Computed values

Q: What does r²SCAN+rVV10 give for monoclinic SnSbBS4 (P21)?
A: The field gradient Vzz (Sn) is -12.1 ×10²¹ V/m², the field gradient's asymmetry (Sn) is 0.30, the field gradient Vzz (Sb) is -22.1 ×10²¹ V/m², the field gradient's asymmetry (Sb) is 0.18, the quadrupole coupling size (Sb) is 290 MHz and the highest NQR line (Sb) is 86.4 MHz.

Task: estimate the r2SCAN result for TbPS4 (I41/acd).
Answer: field gradient Vzz (P) 0.43 ×10²¹ V/m² and field gradient's asymmetry (P) 0.71

Task: estimate the r2SCAN result for monoclinic BiNi2SrSb (P21/m).
Answer: field gradient Vzz (Sr) 1.70 ×10²¹ V/m², field gradient's asymmetry (Sr) 0.01, quadrupole coupling size (Sr) 12.5 MHz, highest NQR line (Sr) 2.09 MHz, field gradient Vzz (Bi) -44.2 ×10²¹ V/m² and field gradient's asymmetry (Bi) 0.07

Q: What does r²SCAN+rVV10 give for orthorhombic LaCa2Se3 (Immm)?
A: The field gradient Vzz (Ca) is 0.32 ×10²¹ V/m², the field gradient's asymmetry (Ca) is 0.14, the quadrupole coupling size (Ca) is 0.317 MHz, the highest NQR line (Ca) is 0.068 MHz, the field gradient Vzz (La) is 1.28 ×10²¹ V/m² and the field gradient's asymmetry (La) is 0.36.

Task: estimate the r2SCAN result for AgVF6 (P42/mcm).
Answer: field gradient Vzz (Ag) 1.43 ×10²¹ V/m², field gradient's asymmetry (Ag) 0.00, field gradient Vzz (V) 0.091 ×10²¹ V/m², field gradient's asymmetry (V) 0.72, quadrupole coupling size (V) 0.115 MHz and highest NQR line (V) 0.023 MHz

Q: What does r²SCAN+rVV10 give for orthorhombic Ag2BaAsS4 (I222)?
A: The field gradient Vzz (As) is 1.20 ×10²¹ V/m², the field gradient's asymmetry (As) is 0.70, the quadrupole coupling size (As) is 9.04 MHz, the highest NQR line (As) is 4.87 MHz, the field gradient Vzz (S) is 13.8 ×10²¹ V/m² and the field gradient's asymmetry (S) is 0.68.

Task: estimate the r²SCAN+rVV10 result for Sb(SeO3)F (P21/m).
Answer: field gradient Vzz (Sb) -35.2 ×10²¹ V/m², field gradient's asymmetry (Sb) 0.18, quadrupole coupling size (Sb) 462 MHz, highest NQR line (Sb) 138 MHz, field gradient Vzz (Se) -35.1 ×10²¹ V/m² and field gradient's asymmetry (Se) 0.10

Task: estimate the r²SCAN+rVV10 result for orthorhombic Au2AgPS4 (I222).
Answer: field gradient Vzz (Ag) -5.81 ×10²¹ V/m², field gradient's asymmetry (Ag) 0.75, field gradient Vzz (P) -0.51 ×10²¹ V/m², field gradient's asymmetry (P) 0.28, field gradient Vzz (S) 16.5 ×10²¹ V/m² and field gradient's asymmetry (S) 0.60

Task: estimate the r²SCAN+U result for AcCrOsO6 (P312).
Answer: field gradient Vzz (O) 4.61 ×10²¹ V/m², field gradient's asymmetry (O) 0.56, quadrupole coupling size (O) 2.85 MHz and highest NQR line (O) 0.811 MHz

Task: estimate the r2SCAN result for monoclinic ScLa3 (C2/m).
Answer: field gradient Vzz (Sc) 0.80 ×10²¹ V/m², field gradient's asymmetry (Sc) 0.17, quadrupole coupling size (Sc) 4.26 MHz and highest NQR line (Sc) 0.910 MHz

Q: What does r2SCAN give for orthorhombic TiAmCdSbO7 (Imma)?
A: The field gradient Vzz (Sb) is 7.08 ×10²¹ V/m², the field gradient's asymmetry (Sb) is 0.46, the quadrupole coupling size (Sb) is 93.0 MHz and the highest NQR line (Sb) is 26.8 MHz.

Q: What does r²SCAN+rVV10 give for orthorhombic BiY3Se6 (Cmc21)?
A: The field gradient Vzz (Bi) is -7.59 ×10²¹ V/m², the field gradient's asymmetry (Bi) is 0.36, the quadrupole coupling size (Bi) is 77.5 MHz and the highest NQR line (Bi) is 12.8 MHz.